First-principles data

Task: estimate the SevenNet-0 (machine-learned potential) result for Sc6InN7 (space group R-3m) (-2% biaxial strain in the (0001) plane).
Answer: E(ε) − E(0) 10.55 meV per atom and average in-plane normal stress (+ tensile, − compressive) -7.370 GPa

Q: What does GFN1-xTB (tight binding) give for wurtzite SiGe (space group P63mc) (+1.2% biaxial strain in the (11-20) plane)?
A: The E(ε) − E(0) is 3.076 meV per atom and the average in-plane normal stress (+ tensile, − compressive) is 1.748 GPa.

Task: estimate the PET-OMat-S (machine-learned potential) result for tetragonal Cu2Co (space group I4/mmm) (shear strain of +2.4% between the [001] and [100] directions).
Answer: E(ε) − E(0) 1.813 meV per atom and tangential stress 2.106 GPa

Q: What does PET-OMAD-S (machine-learned potential) give for orthorhombic AlIn2As2Sb (space group Imm2) (shear strain of +2.25% between the [010] and [001] directions)?
A: The E(ε) − E(0) is 1.498 meV per atom and the tangential stress is 0.744 GPa.

Q: What does PBEsol give for rhombohedral Zn7S4Se3 (space group R3m) ((0001) in-plane biaxial strain of +1.2%)?
A: The E(ε) − E(0) is 2.386 meV per atom and the average in-plane normal stress (+ tensile, − compressive) is 1.694 GPa.

Q: What does revPBE give for tetragonal ordered Sc0.5Al0.5N (space group P4/mmm) (+2.4% equibiaxial strain in (100), other strain components zero)?
A: The E(ε) − E(0) is 18.56 meV per atom and the average in-plane normal stress (+ tensile, − compressive) is 11.48 GPa.

Q: What does PBEsol give for MgZn6O7 (space group C2/m) (+1.2% uniaxial strain along [010])?
A: The E(ε) − E(0) is 0.822 meV per atom and the applied uniaxial stress (σ > 0 for tension) is 2.405 GPa.

Q: What does PET-OMAD-S+D3(BJ) (machine-learned potential) give for cubic ordered Ba0.5Sr0.5ZrO3 (space group Fm-3m) ((001) in-plane biaxial strain of -0.8%)?
A: The E(ε) − E(0) is 2.194 meV per atom and the average in-plane normal stress (+ tensile, − compressive) is -3.161 GPa.

Task: estimate the PET-OMAD-S (machine-learned potential) result for cubic AgAuMg2 (space group Fm-3m) ((111) in-plane biaxial strain of +1.5%).
Answer: E(ε) − E(0) 3.945 meV per atom and average in-plane normal stress (+ tensile, − compressive) 2.364 GPa

Q: What does PET-OMAD-S (machine-learned potential) give for Na3ScCl6 (space group P21/c) (-2.4% biaxial strain in the (001) plane)?
A: The E(ε) − E(0) is 4.115 meV per atom and the average in-plane normal stress (+ tensile, − compressive) is -1.192 GPa.

Task: estimate the r2SCAN result for zincblende gallium nitride (space group F-43m) ((001) in-plane biaxial strain of +2%).
Answer: E(ε) − E(0) 7.385 meV per atom and average in-plane normal stress (+ tensile, − compressive) 5.093 GPa

Task: estimate the MACE-MPA-0 (machine-learned potential) result for a 2D form of PbO (lead(II) oxide) (isotropic in-plane strain of +1%).
Answer: E(ε) − E(0) 1.242 meV per atom and average in-plane stress (tensile positive) 0.452 N/m

Q: What does r2SCAN give for BeGa2O4 (space group P21/m) (+2.4% biaxial strain in the (001) plane)?
A: The E(ε) − E(0) is 9.032 meV per atom and the average in-plane normal stress (+ tensile, − compressive) is 5.301 GPa.

Task: estimate the PET-OMat-S (machine-learned potential) result for TaNbN2 (space group P-6m2) (+3% uniaxial strain along [11-20]).
Answer: E(ε) − E(0) 15.46 meV per atom and applied uniaxial stress (σ > 0 for tension) 14.82 GPa

Q: What does PET-OMat-S (machine-learned potential) give for monoclinic Sn2Zn3Pt3 (space group Pm) (shear strain of +2.4% between the [010] and [100] directions)?
A: The E(ε) − E(0) is 1.559 meV per atom and the tangential stress is 1.138 GPa.

Task: estimate the PET-MAD-S 1.6 (machine-learned potential) result for FeB-type HfSi (space group Pnma) (-3% biaxial strain in the (001) plane).
Answer: E(ε) − E(0) 32.18 meV per atom and average in-plane normal stress (+ tensile, − compressive) -10.87 GPa